{"compound": "IrPd3 intermetallic", "space_group": "P2_1/m, no. 11", "system": "(010) slab, 5.8 Å thick", "method": "DFT (LDA)", "surface energy [J/m²]": 2.67}
{"compound": "gallium phosphide (GaP)", "system": "(110) slab, 9.7 Å thick", "method": "WC", "remark": "doubtful: it includes the strain energy of another functional's geometry", "surface energy [J/m²]": 0.91, "experimental value": "surface energy = 1.9 J/m² (zinc-blende, (110) face)"}
{"compound": "magnesium zinc oxide (Mg2ZnO3)", "space_group": "Immm, no. 71", "system": "(010) slab, 4.3 Å thick", "method": "r²SCAN+rVV10", "surface energy [J/m²]": 1.17}
{"compound": "BiSbSeTe2", "space_group": "Cm, no. 8", "system": "(010) slab, 6.4 Å thick", "method": "PET-MAD-S 1.6 (machine-learned potential)", "surface energy [J/m²]": 0.39}
{"compound": "In2AlNSb2", "space_group": "P3m1, no. 156", "system": "(11-20) slab, 4.1 Å thick", "method": "optB88-vdW", "remark": "doubtful: it includes the strain energy of another functional's geometry", "surface energy [J/m²]": 0.29}
{"compound": "yttrium oxide (Y2O3)", "space_group": "R-3c, no. 167", "system": "(0001) slab, 5.1 Å thick", "method": "DFT (LDA)", "remark": "doubtful: it includes the strain energy of another functional's geometry", "surface energy [J/m²]": 1.58, "experimental value": "Y2O3 (cubic, Ia-3): mean surface energy = 1.66 J/m² (surface enthalpy)"}
{"compound": "hafnium tantalum niobium carbide (Hf2TaNbC4)", "space_group": "C2/m, no. 12", "system": "(010) slab, 6.4 Å thick", "method": "PET-OMat-S (machine-learned potential)", "surface energy [J/m²]": 3.12}
{"compound": "silver antimonide (Ag3Sb)", "space_group": "Pmmn, no. 59", "system": "(100) slab, 7.2 Å thick", "method": "DFT-PBE", "remark": "doubtful: it includes the strain energy of another functional's geometry", "surface energy [J/m²]": 0.42}
{"compound": "lanthanum iridium silicide (LaIrSi3)", "space_group": "I4mm, no. 107", "system": "(100) slab, 4.3 Å thick", "method": "RPBE", "remark": "doubtful: it includes the strain energy of another functional's geometry", "surface energy [J/m²]": 1.18}
{"compound": "BeVMn intermetallic", "space_group": "Ama2, no. 40", "system": "(010) slab, 7.7 Å thick", "method": "DFT-PBEsol", "remark": "doubtful", "surface energy [J/m²]": 3.31}
{"compound": "hafnium zirconium oxide (HfZrO4)", "space_group": "P2_1/c, no. 14", "system": "(001) slab, 5.3 Å thick", "method": "DFT (LDA)", "surface energy [J/m²]": 1.58}
{"compound": "hafnium titanium nitride (HfTiN2)", "space_group": "P4/mmm, no. 123", "system": "(110) slab, 6.5 Å thick", "method": "DFT (r2SCAN)", "remark": "doubtful: it includes the strain energy of another functional's geometry", "surface energy [J/m²]": 1.51}
{"compound": "indium aluminum arsenide (In2AlAs3)", "space_group": "I-4m2, no. 119", "system": "(100) slab, 8.5 Å thick", "method": "RPBE+D3", "remark": "doubtful: it includes the strain energy of another functional's geometry", "surface energy [J/m²]": 0.67}
{"compound": "Hf2TiCN2", "space_group": "Imm2, no. 44", "system": "(010) slab, 6.8 Å thick", "method": "DFT (LDA)", "remark": "doubtful: it includes the strain energy of another functional's geometry", "surface energy [J/m²]": 1.99}
{"compound": "TiSnS4", "space_group": "Imma", "system": "(110) surface, 10.0 Å film", "method": "RPBE", "remark": "doubtful: it includes the strain energy of another functional's geometry", "surface energy [J/m²]": 0.08}
{"compound": "C49 HfSi2", "space_group": "Cmcm, no. 63", "system": "(001) slab, 3.6 Å thick", "method": "DFT-PBE", "remark": "doubtful: it includes the strain energy of another functional's geometry", "surface energy [J/m²]": 1.64}
{"compound": "ilmenite-type ZnSnO3", "system": "(0001) slab, 19.1 Å thick", "method": "DFT-PBEsol", "remark": "doubtful: it includes the strain energy of another functional's geometry", "surface energy [J/m²]": 0.50}
{"compound": "indium nitride (InN)", "space_group": "F-43m, no. 216", "system": "(110) slab, 5.3 Å thick", "method": "CHGNet 0.3.0 (machine-learned potential)", "surface energy [J/m²]": 0.74}
{"compound": "titanium gallium antimonide (TiGaSb)", "space_group": "Fdd2, no. 43", "system": "(100) slab, 5.3 Å thick", "method": "PET-OMat-S (machine-learned potential)", "surface energy [J/m²]": 0.61}
{"compound": "TiVO4", "space_group": "Cmmm", "system": "(010) surface, 6.6 Å film", "method": "SevenNet-0 (machine-learned potential)", "surface energy [J/m²]": 0.32}
{"compound": "zirconium tantalum carbide (ZrTa2C3)", "space_group": "P-3m1, no. 164", "system": "(10-10) slab, 11.1 Å thick", "method": "WC", "remark": "doubtful: it includes the strain energy of another functional's geometry", "surface energy [J/m²]": 3.96}
{"compound": "indium iodide (InI)", "space_group": "Cmcm, no. 63", "system": "(100) slab, 9.5 Å thick", "method": "DFT-PBEsol", "surface energy [J/m²]": 0.17}
{"compound": "zirconium titanium nitride (ZrTi2N3)", "space_group": "Immm, no. 71", "system": "(001) slab, 18.6 Å thick", "method": "DFT-PBE", "surface energy [J/m²]": 2.74}
{"compound": "titanium chromium carbide (TiCrC2)", "space_group": "R-3m, no. 166", "system": "(11-20) slab, 5.9 Å thick", "method": "DFT-PBEsol", "remark": "doubtful", "surface energy [J/m²]": 3.11}